DFT results

one H2O molecule on free-standing pristine monolayer InSe
functional: r2SCAN+rVV10
remark: r2SCAN+rVV10 missed its lab check on the few such cases measured; bonds of the sheet break open; an electronic state is unsure
barrier from its well within the opening to the highest point of its way through: 0.77 eV